Calculated properties

DFT-PBEsol gives orthorhombic Be1 Se1 Te1 Zn1 (Pmm2) (-2% (010) biaxial strain) a lowest optical-branch frequency at the BZ center (negative for an imaginary mode) of 79.49 cm^-1.
PET-OMat-S+D3(BJ) (machine-learned potential) gives LiScSeTe (R3m) a lowest optical-branch frequency at the BZ center (negative for an imaginary mode) of 46.68 cm^-1.
PET-MAD-S 1.6 (machine-learned potential) gives monoclinic ordered Ta<sub>0.5</sub>Nb<sub>0.5</sub>W<sub>2</sub> (C2/m) a lowest optical-branch frequency at the BZ center (negative for an imaginary mode) of 118.7 cm^-1.
PET-OMat-S (machine-learned potential) predicts that hexagonal NiCuIn<sub>2</sub> intermetallic (P-6m2) has a lowest optical-branch frequency at the BZ center (negative for an imaginary mode) of 84.43 cm^-1.
PET-OMat-S (machine-learned potential) predicts that orthorhombic Mg1 Pb1 Se1 Te1 (Pmn2<sub>1</sub>) has a lowest optical-branch frequency at the BZ center (negative for an imaginary mode) of 24.04 cm^-1.
PET-MAD-S 1.6+D3(BJ) (machine-learned potential) predicts that monoclinic C<sub>10</sub>H<sub>4</sub>Br<sub>4</sub>N<sub>2</sub> (Cc) (at 4 GPa) has a lowest optical-branch frequency at the BZ center (negative for an imaginary mode) of 51.75 cm^-1.
MACE-MPA-0 (machine-learned potential) predicts that orthorhombic cadmium tin zinc oxide CdSnZn<sub>2</sub>O<sub>4</sub> (Pmm2) (remark: doubtful: it relaxed to a cell whose proportions differ from the given one's by over 8%) has a lowest optical-branch frequency at the BZ center (negative for an imaginary mode) of -88.44 cm^-1.
rVV10 predicts that monoclinic C<sub>6</sub>H<sub>21</sub>AlN<sub>3</sub>P (Cc) has a lowest optical-branch frequency at the BZ center (negative for an imaginary mode) of 18.68 cm^-1.
DFT-PBEsol gives wurtzite MgO a lowest optical-branch frequency at the BZ center (negative for an imaginary mode) of 191.9 cm^-1, a direction-averaged optical dielectric constant of 3.010, an orientationally averaged refractive index in the long-wavelength limit of 1.735 and an optical birefringence (extraordinary minus ordinary) of 0.032. Measurements on MgO (Fm-3m) find a refractive index of 1.736 (visible spectrum). Measurements on MgO (NaCl type, Fm-3m) find an electronic permittivity of 2.95 (infrared reflectivity oscillator fit).
DFT-PBEsol predicts that monoclinic Zr<sub>2</sub>Ir<sub>2</sub>Cu intermetallic (C2/c) has a lowest optical-branch frequency at the BZ center (negative for an imaginary mode) of 50.35 cm^-1.
DFT-PBEsol gives monoclinic H2 K1 O3 P1 S1 (Cm) (+3% (001) biaxial strain) a lowest optical-branch frequency at the BZ center (negative for an imaginary mode) of 68.04 cm^-1, a direction-averaged optical dielectric constant of 2.730 and an orientationally averaged refractive index in the long-wavelength limit of 1.652.
SevenNet-0+D3(BJ) (machine-learned potential) predicts that rhombohedral B1 In6 Sb7 (R3) has a lowest optical-branch frequency at the BZ center (negative for an imaginary mode) of 37.15 cm^-1.
PET-OMat-S (machine-learned potential) gives monoclinic Ba<sub>4</sub>PtAu intermetallic (C2/m) a lowest optical-branch frequency at the BZ center (negative for an imaginary mode) of 32.48 cm^-1.
PET-OMAD-S (machine-learned potential) predicts that tetragonal LuInSn<sub>2</sub> intermetallic (P4/nmm) has a lowest optical-branch frequency at the BZ center (negative for an imaginary mode) of 36.74 cm^-1.
DFT-PBEsol gives TlIrS2 (P63/mmc) a lowest optical-branch frequency at the BZ center (negative for an imaginary mode) of 19.08 cm^-1.
DFT (r2SCAN) predicts that tetragonal strontium vanadium manganese phosphide SrVMnP<sub>2</sub> (I-4m2) (remark: doubtful: the run may have ended in a false, metastable or unconverged electronic or spin state) has a lowest optical-branch frequency at the BZ center (negative for an imaginary mode) of -450.5 cm^-1.